Simulation summary

CH₃C(C)CCH₂* + O* → CH₃C(C)CCH* + OH* on Ru(0001); rev-vdW-DF2; C-H distance in the transition state (breaking bond): 1.47 Å; H-O distance in the transition state (forming bond): 1.29 Å; magnitude of the transition state's imaginary frequency (rigid slab): 1574 cm-1; net Bader charge on the adsorbate in the transition state: -1.53 e; zero-point correction to the forward barrier: -0.16 eV
conversion of the ring species cyclo[C(CH₂CH₃)CH₂CH₂CHCHCH]* to cyclo[C(CH₂CH₃)CH₂CHCHCHCH]* with release of H* onto Mo(111); rev-vdW-DF2; C-H distance in the transition state (breaking bond): 1.51 Å; magnitude of the transition state's imaginary frequency (rigid slab): 918 cm-1; net Bader charge on the adsorbate in the transition state: -1.00 e; zero-point correction to the forward barrier: -0.15 eV